DFT results

According to r²SCAN+rVV10, a surface Ti atom (bonded to 8 Si, and to N of the adsorbate; level with the adsorbate-free surface's top heavy atom; one of 2 alike) beside intact adsorbed benzotriazole on pristine (001) facet of C54-type TiSi₂ (coverage 0.64 per nm²) (remark: the thin slab distorts; the surface is metastable, as it has a lower form) has a Ti-Si bond length (min) of 2.58 Å, a distance from Ti to its farthest bonded Si neighbor of 2.89 Å and an interatomic distance of the Ti-N bond (substrate to adsorbate) of 2.28 Å.